First-principles data

Compound, Symmetry, Case, Functional, Remark, Result
BiCuTeO6, P2/c, -, r²SCAN, has imaginary modes; without LO-TO splitting, highest phonon wavenumber at q = 0 (without LO–TO splitting) 704 1/cm
B-O5V2, C2/c, -, r²SCAN with spin–orbit coupling, -, "S (undoped, 900 K) -322 μV K⁻¹"
Se2Zr, P21/m, temp. 300 K, r²SCAN, -, lattice thermal conductivity 5.4 W/(m K); phonon thermal conductivity of the isotopically pure crystal 5.5 W/(m K); phonon thermal conductivity κph in grains of size 100 nm 3.5 W/(m K); lattice thermal diffusivity 3.2 mm²/s; ρc_v 1.67 MJ/(m³ K); anharmonic phonon linewidth as a percentage of phonon frequency (weighted by heat capacity) 1.2
F6HfPd, Fm-3m, -, r²SCAN, -, energy above the ground-state hull 44 meV atom⁻¹; energy of cohesion 5.00 eV per atom; calculated density 4.59 g/cm3; formation energy with SOC -3.032 eV per atom